r2SCAN+rVV10 gives the reaction Ru(dmbd)(CO)3 → C9H9O3Ru* + H* (dissociative adsorption; dmbd = 2,3-dimethylbutadiene) on bare Pt(111) (1.07 nm² cell) (remark: not checked against measurements; its electronic state is in doubt) an adsorption energy before reaction (negative if bound) of -2.94 eV and a reaction energy (from the separated reactants to the product) of -2.83 eV.